First-principles data

Pt8Te (I4/mmm) / r²SCAN+SOC (remark: doubtful: it includes the strain energy of another functional's geometry) / formation energy: 0.1 eV per atom
L12 VIr3, vanadium-site magnesium, 25% Mg doping / PBEsol+DMFT / maximum long-time d-shell magnetic moment in the paramagnetic phase: 0.122 μB / largest instantaneous d-shell moment m_inst: 1.814 μB